Simulation summary

Pd₂LaBaSb₂ (space group P-3m1, trigonal) by LDA+U+SOC → average DOS within approximately ±0.2 eV of the Fermi level 0.481 states/eV per atom
GaLaOS₂ (space group Pbcm, orthorhombic) by DFT-PBEsol → mean atomic volume 18.0 A^3/atom
InGa2Ge (space group Pmmm) by optB88-vdW (remark: doubtful: the k-mesh, or the interpolation on it, may be too coarse) → average DOS within approximately ±0.2 eV of the Fermi level 0.456 states/eV per atom, mean Fermi speed 8.771 10⁵ m/s
Ni₆GeSi₂ (space group P-62m, hexagonal) by optB86b-vdW+SOC → average DOS within approximately ±0.2 eV of the Fermi level 0.362 states/eV per atom